Computed values

rev-vdW-DF2 gives SiH4 adsorbed on Si-terminated tetragonal MoSi2(112) precovered with 6.5 I per nm² (1.24 nm² cell) (remark: the surface itself rearranges; the layer has a lower arrangement that the search missed) a longest intra-adsorbate Si-H bond length of 1.50 angstrom.
rev-vdW-DF2 gives Si2H6 adsorbed on Si-terminated NiSi2(111) precovered with 8.7 Cl per nm² (periodic surface cell of 1.15 square nanometres) (remark: the surface itself rearranges) a longest intra-adsorbate Si-H bond length of 1.50 angstrom and a d_Si–Si of the adsorbed species of 2.34 angstrom.